Computed values

At the GGA-PBE level, a Pb-for-Ga substitution (Pb_{Ga}) in ordered Ga0.25Al0.75Sb (R3m, no. 160) (sublattice concentration 1/4) shows an energy of substitution of 1.2 eV.

According to AM05, Al substituting for Si (site 2 of 2) in 4H-SiC (P63mc) (1 in 16) (remark: doubtful: it includes the strain energy of another functional's geometry) has an energy of substitution of 2.0 eV.

At the PET-MAD-S 1.6+D3(BJ) (machine-learned potential) level, an As-for-P substitution (As_{P}) in chalcopyrite ZnGeP2 (I-42d, no. 122) (sublattice concentration 1/16) shows an energy of substitution of 0.2 eV.

At the GGA-PBEsol level, a Ta-for-Hf substitution (Ta_{Hf}) in ordered Hf0.25Zr0.75 (P63/mmc, no. 194) (sublattice concentration 1/6) shows an energy of substitution of 0.7 eV.

At the SevenNet-0+D3(BJ) (machine-learned potential) level, an In-for-Mo substitution (In_{Mo}) in ordered W0.5Mo0.5S2 (P-6m2, no. 187) (sublattice concentration 1/4) shows an energy of substitution of 4.2 eV.

At the GGA-PBE level, an As-for-S substitution (As_{S}) (site 2 of 3) in Li2CdSnS4 (Pmn21, no. 31) (sublattice concentration 1/16) shows an energy of substitution of 2.2 eV.

At the revPBE level, Bi substituting for Os in Ba2LiOsO6 (Fm-3m) (1 in 4) (remark: doubtful: it includes the strain energy of another functional's geometry) shows an energy of substitution of 3.3 eV.

At the GGA-PBE level, a Cd-for-In substitution (Cd_{In}) (next to 1 P and 3 Sb) in In3PSb2 (P3m1, no. 156) (sublattice concentration 1/12) shows an energy of substitution of 0.4 eV.